compound & symmetry & theory & calculated smallest direct gap [eV] \\
\hline
ordered In$_{0.5}$Al$_{0.5}$As & P3m1, trigonal & HSE06 & 1.150 \\